Calculated properties

## gaseous AgF2, name: silver difluoride
binary-encounter-Bethe (BEB) theory on G0W0 levels//ωB97X-D3(BJ) results
remark: not checked against measurements
electron-impact total ionization cross section (TICS) at 200 eV: 6.82 Å²
electron-impact total ionization cross section (TICS) at 500 eV: 4.51 Å²
electron-impact total ionization cross section (TICS) at 1000 eV: 2.87 Å²

## gaseous SeO2Cl2, name: dichlorodioxoselenium
binary-encounter-Bethe (BEB) theory on G0W0 levels//ωB97X-D3(BJ) results
remark: not checked against measurements
electron-impact total ionization cross section (TICS) at 200 eV: 9.84 Å²
electron-impact total ionization cross section (TICS) at 500 eV: 5.88 Å²
electron-impact total ionization cross section (TICS) at 1000 eV: 3.58 Å²

## gaseous GaCl(OH)2, name: chlorodihydroxogallium
binary-encounter-Bethe (BEB) theory on G0W0 levels//ωB97X-D3(BJ) results
remark: not checked against measurements
electron-impact total ionization cross section (TICS) at 200 eV: 8.27 Å²
electron-impact total ionization cross section (TICS) at 500 eV: 5.27 Å²
electron-impact total ionization cross section (TICS) at 1000 eV: 3.34 Å²

## gaseous GeHF3, name: trifluorogermane
binary-encounter-Bethe (BEB) theory on G0W0 levels//ωB97X-D3(BJ) results
remark: not checked against measurements
electron-impact total ionization cross section (TICS) at 200 eV: 5.76 Å²
electron-impact total ionization cross section (TICS) at 500 eV: 3.76 Å²
electron-impact total ionization cross section (TICS) at 1000 eV: 2.38 Å²

## gaseous Al2Cl6, name: aluminium trichloride dimer
binary-encounter-Bethe (BEB) theory on G0W0 levels//ωB97X-D3(BJ) results
remark: not checked against measurements
electron-impact total ionization cross section (TICS) at 200 eV: 17.4 Å²
electron-impact total ionization cross section (TICS) at 500 eV: 9.89 Å²
electron-impact total ionization cross section (TICS) at 1000 eV: 5.91 Å²

## gaseous IrF5, name: iridium pentafluoride
binary-encounter-Bethe (BEB) theory on G0W0 levels//ωB97X-D3(BJ) results
remark: not checked against measurements
electron-impact total ionization cross section (TICS) at 200 eV: 9.91 Å²
electron-impact total ionization cross section (TICS) at 500 eV: 6.59 Å²
electron-impact total ionization cross section (TICS) at 1000 eV: 4.21 Å²

## gaseous NbF5(OMe2), name: (dimethyl ether)pentafluoroniobium
binary-encounter-Bethe (BEB) theory on G0W0 levels//ωB97X-D3(BJ) results
remark: not checked against measurements
electron-impact total ionization cross section (TICS) at 200 eV: 15.1 Å²
electron-impact total ionization cross section (TICS) at 500 eV: 9.74 Å²
electron-impact total ionization cross section (TICS) at 1000 eV: 6.13 Å²

## gaseous CoF4, name: cobalt tetrafluoride
binary-encounter-Bethe (BEB) theory on G0W0 levels//ωB97X-D3(BJ) results
remark: not checked against measurements
electron-impact total ionization cross section (TICS) at 200 eV: 7.44 Å²
electron-impact total ionization cross section (TICS) at 500 eV: 5.16 Å²
electron-impact total ionization cross section (TICS) at 1000 eV: 3.37 Å²